Simulation summary

Q: What does vdW-DF2 give for Pd1 Sn1 Te4 (space group C2/m, No. 12)?
A: The DOS near EF (about ±0.2 eV) is 0.432 states/eV per atom.

Task: estimate the r2SCAN result for IrAl5 (space group Pmmm) (+0.8% biaxial strain in the (010) plane).
Answer: DOS near EF (about ±0.2 eV) 0.340 states/eV per atom, strain energy per atom 1.302 meV/atom and mean in-plane stress (negative in compression) 1.701 GPa